| Formula | Symmetry | System | Functional | E (small strain) [GPa] |
|---|---|---|---|---|
| elemental phosphorus | No. 64 | A17 structure with a shortest and b longest, pulled along [001], remaining stresses zero | r²SCAN+rVV10 | 51 |
| Ge3N4 | P63/m | β-Si3N4-type structure, in tension along [10-10], other stresses relaxed | r²SCAN | 205 |
| CuAl2 | I4/mcm | C16 structure, in tension along [100], other stresses relaxed | r²SCAN | 161 |